First-principles data

Formula; Space group; Functional; Formation energy [eV per atom]
MgAuAl4; C2/m; MACE-MPA-0 (machine-learned potential); -0.09